Simulation summary

bismuth pyrotitanate (Bi2Ti2O7) (C2/m, monoclinic), (110)-oriented surface, 11.2 Å thick by GGA-PBEsol => surface formation energy 0.5 J/m^2
(001) ScSe2 surface (C2/m, monoclinic), 20.9 Å thick by GGA-PBEsol => surface formation energy 0.4 J/m^2
(11-20) ordered AlP0.4Sb0.6 surface (R3m, rhombohedral), 8.3 Å thick by GGA-PBEsol => surface formation energy 0.6 J/m^2
(001) FeSc4Te surface (C2/c, monoclinic), 7.6 Å thick by optPBE-vdW (remark: doubtful: it includes the strain energy of another functional's geometry) => surface formation energy 1.2 J/m^2
Pt2Ag3 (R-3m), (10-11) surface, 4.8 Å film by r²SCAN => surface formation energy 1.5 J/m^2
(10-10) BHf4In2N surface (P-3m1, trigonal), 11.5 Å thick by PET-MAD-S 1.6 (machine-learned potential) => surface formation energy 2.4 J/m^2
(100) CGeSi2 surface (C2, monoclinic), 6.9 Å thick by DFT-LDA (remark: doubtful: it includes the strain energy of another functional's geometry) => surface formation energy 1.4 J/m^2
(010) NiSn2 surface (Pnma, orthorhombic), 6.0 Å thick by DFT-LDA (remark: doubtful: it includes the strain energy of another functional's geometry) => surface formation energy 0.9 J/m^2